DFT results

Crystal	Case	Theory	Remark	Result
silver cluster (n = 3) on a monolayer WSe2 support	lowest-energy structure lying parallel to the surface	r²SCAN+rVV10	-	shortest Ag-Ag distance within the cluster 2.64 Å; shortest distance to a surface Se atom 2.88 Å; net Bader charge on the cluster 0.35 e; net Hirshfeld spin moment on the cluster 0.4 μB; adhesion energy against the free cluster frozen in this shape (positive if bound) 1.32 eV
Ag_6/ZnO(10-10) (wurtzite, bare surface)	lowest-energy structure lying parallel to the surface	r²SCAN+rVV10	-	shortest Ag-Ag distance within the cluster 2.70 Å; shortest distance to a surface O atom 2.32 Å; net Bader charge on the cluster 0.53 e; net Hirshfeld spin moment on the cluster 0.0 μB; adhesion energy against the free cluster frozen in this shape (positive if bound) 4.58 eV
a 4-atom Ag cluster on TiN(111), with a full layer of F in the places of the next N	lowest heaped or upright form	r²SCAN+rVV10	an idealized termination	shortest Ag-Ag distance within the cluster 2.59 Å; shortest distance to a surface F atom 2.57 Å; net Bader charge on the cluster 0.22 e; net Hirshfeld spin moment on the cluster 0.0 μB; adhesion energy against the free cluster frozen in this shape (positive if bound) 0.71 eV
a 4-atom Ag cluster on Si(111), with one H on each top Si atom	lowest heaped or upright form	r²SCAN+rVV10	-	shortest Ag-Ag distance within the cluster 2.60 Å; shortest distance to a surface H atom 1.81 Å; net Bader charge on the cluster 0.04 e; net Hirshfeld spin moment on the cluster 0.0 μB; adhesion energy against the free cluster frozen in this shape (positive if bound) 1.38 eV
cluster of 5 Ag atoms on the bare TiC(100) surface	lowest-energy non-flat-lying structure	r²SCAN+rVV10	-	shortest Ag-Ag distance within the cluster 2.75 Å; shortest distance to a surface C atom 2.17 Å; net Bader charge on the cluster 0.17 e; net Hirshfeld spin moment on the cluster 0.5 μB; adhesion energy against the free cluster frozen in this shape (positive if bound) 5.82 eV
a 6-atom Ag cluster on bare GaAs(110)	lowest flat-lying form	r²SCAN+rVV10	the flat form isn't level	shortest Ag-Ag distance within the cluster 2.71 Å; shortest distance to a surface As atom 2.53 Å; net Bader charge on the cluster 0.26 e; net Hirshfeld spin moment on the cluster 0.0 μB; adhesion energy against the free cluster frozen in this shape (positive if bound) 8.32 eV